DFT results

LaScCu2Sn2 in P-3m1; r2SCAN; L*: 73; color coordinate a*: -1; yellowness (b*): 4; chroma C*: 4
NiZnSn in F-43m, cubic; r2SCAN; L*: 74; color coordinate a*: 9; yellowness (b*): -6; chroma C*: 11
HfRhPdAu in Pmmm, orthorhombic; r2SCAN; L*: 82; color coordinate a*: -1; yellowness (b*): -3; chroma C*: 3
Sc5ZrP6 in C2/m; r2SCAN; L*: 71; color coordinate a*: -1; yellowness (b*): 1; chroma C*: 2
MnNiZn2 in Fm-3m; r2SCAN; L*: 73; color coordinate a*: 7; yellowness (b*): 2; chroma C*: 8
CaYIn$_2$Te$_4$ in P2/m, monoclinic; r2SCAN+rVV10; L*: 66; color coordinate a*: -2; yellowness (b*): 0.00; chroma C*: 2
Sc$_2$Pt$_3$Ge$_2$ in Pbam, orthorhombic; r2SCAN; L*: 77; color coordinate a*: 1; yellowness (b*): 5; chroma C*: 5
La$_2$PdSn$_6$ in Amm2, orthorhombic; r2SCAN; L*: 79; color coordinate a*: 2; yellowness (b*): 3; chroma C*: 3
BaSrZnAl in R3m, rhombohedral; r2SCAN+rVV10; L*: 80; color coordinate a*: -3; yellowness (b*): 14; chroma C*: 15
Zn$_7$Al$_2$ in P-31m, trigonal; r2SCAN; L*: 92; color coordinate a*: 6; yellowness (b*): 3; chroma C*: 6
Y$_2$ScMg in Imm2, orthorhombic; r2SCAN; L*: 80; color coordinate a*: 0.00; yellowness (b*): 3; chroma C*: 3
niobium gallium carbide in R3m, rhombohedral; r2SCAN; L*: 76; color coordinate a*: 0.00; yellowness (b*): 3; chroma C*: 3
Pd$_{12}$In$_3$Bi in P4/mmm, tetragonal; r2SCAN; L*: 84; color coordinate a*: -1; yellowness (b*): 1; chroma C*: 1
BaNi9As5 in P63/mmc; r2SCAN; L*: 76; color coordinate a*: 1; yellowness (b*): 7; chroma C*: 7
Ca$_5$Si$_4$ in C2/m, monoclinic; r2SCAN; L*: 73; color coordinate a*: -4; yellowness (b*): -1; chroma C*: 4
Y$_2$RhIrSi$_2$ in Pmc2$_1$, orthorhombic; r2SCAN; L*: 72; color coordinate a*: -4; yellowness (b*): 1; chroma C*: 4
Cu$_3$ZnSi in R-3m, rhombohedral; r2SCAN; L*: 86; color coordinate a*: 3; yellowness (b*): 5; chroma C*: 6
Sr$_2$CaMg$_2$ in P4/mbm, tetragonal; r2SCAN; L*: 91; color coordinate a*: -1; yellowness (b*): 10; chroma C*: 10
La$_5$YCu$_6$ in Immm, orthorhombic; r2SCAN; L*: 75; color coordinate a*: 1; yellowness (b*): -4; chroma C*: 4
LaYCu$_2$Bi$_4$ in P4mm, tetragonal; r2SCAN+rVV10; L*: 77; color coordinate a*: 0.00; yellowness (b*): -2; chroma C*: 2
Fe$_2$IrGa in P4/mmm, tetragonal; r2SCAN; L*: 83; color coordinate a*: -4; yellowness (b*): 10; chroma C*: 10
PdPtAuIn in F-43m; r2SCAN; L*: 79; color coordinate a*: 2; yellowness (b*): 8; chroma C*: 8
AcReH$_9$ in P6$_3$/mmc, hexagonal; r2SCAN; L*: 55; color coordinate a*: -13; yellowness (b*): 16; chroma C*: 21
Y$_5$Sc$_4$ in P6$_3$/mcm, hexagonal; r2SCAN; L*: 79; color coordinate a*: -1; yellowness (b*): 0.00; chroma C*: 1